1. Cs$_2$TeCl$_4$I$_2$(101) (space group I4/mmm, #139), slab thickness = 6.3 Å: LDA valence band maximum below the vacuum level 6.1 eV
2. GeSiO4 (space group P-421m), (001) surface, 16.8 Å film: PBEsol valence band maximum below the vacuum level 6.3 eV
3. FeF$_2$(110) (space group C2/m, #12), slab thickness = 3.7 Å: WC (remark: not the ground state) valence band maximum below the vacuum level 4.9 eV
4. SrSO$_3$(010) (space group P2$_1$/m, #11), slab thickness = 10.5 Å: LDA valence band maximum below the vacuum level 6.0 eV
5. Li$_2$SiO$_3$(110) (space group Cmc2$_1$, #36), slab thickness = 4.7 Å: PBEsol valence band maximum below the vacuum level 5.6 eV
6. CsH2I (space group Pmmn), (010) surface, 11.1 Å film: r2SCAN valence band maximum below the vacuum level 5.3 eV
7. Zn$_2$MgP$_2$, (11$\bar{2}$0) slab, thickness: approx. 8 Å, indexing: ordered cell, substitution: Be for outermost Zn: PBEsol valence band maximum below the vacuum level 4.9 eV
8. ThCaI$_6$ (space group C2/m, #12), isolated sheet, 1-layer: r2SCAN valence band maximum below the vacuum level 6.7 eV
9. SiBiTe$_3$, isolated sheet: r²SCAN+D4 valence band maximum below the vacuum level 5.5 eV
10. MoZrSe$_4$ (space group Cm, #8), isolated sheet, 2 layers thick: HSE06+D3(BJ) (remark: doubtful) valence band maximum below the vacuum level 6.2 eV
11. SrVO3 (space group P21/m), (010) surface, 5.9 Å film: PBEsol valence band maximum below the vacuum level 2.8 eV
12. MgTlO6I (space group P312), (11-20) surface, 5.2 Å film: HSE06 valence band maximum below the vacuum level 8.5 eV
13. Sn$_2$OFBr(110) (space group Cmme, #67), slab thickness = 10.3 Å: HSE06 valence band maximum below the vacuum level 5.8 eV
14. GaCl (space group C2/m, #12), isolated sheet, 3 layers thick: MS0 valence band maximum below the vacuum level 4.9 eV
15. Sb2S3 (space group P21/c), sheet, 1 layer: HSE06+D3 valence band maximum below the vacuum level 6.2 eV
16. LuYO4, (010) film, about 7 Å thick (on the ordered crystal's own axes), with Sc for the outermost Lu: r2SCAN valence band maximum below the vacuum level 4.6 eV
17. LaZnPO (space group P4/nmm), (100) surface, 10.0 Å film: HSE06 valence band maximum below the vacuum level 4.2 eV
18. CeH2O6P2 (space group P-3m1, No. 164), 2D sheet, 3L: HISS valence band maximum below the vacuum level 8.5 eV
19. SrCa5S6 (space group C2/m), (010) surface, 12.1 Å film: r2SCAN valence band maximum below the vacuum level 4.7 eV
20. Ca4PbTe5 (space group I4/mmm), (100) surface, 9.0 Å film: LDA valence band maximum below the vacuum level 4.5 eV
21. scheelite-type LuPO$_4$(001), slab thickness = 8.2 Å: r2SCAN valence band maximum below the vacuum level 7.6 eV
22. Cd6SSe5 (space group P31m), (10-10) surface, 12.8 Å film: r2SCAN valence band maximum below the vacuum level 6.1 eV
23. W$_2$ZrO$_8$, isolated sheet: HSE12s valence band maximum below the vacuum level 10.5 eV
24. Cu$_2$CaGeSe$_4$(100) (space group I$\bar{4}$2m, #121), slab thickness = 15.2 Å: LDA valence band maximum below the vacuum level 5.1 eV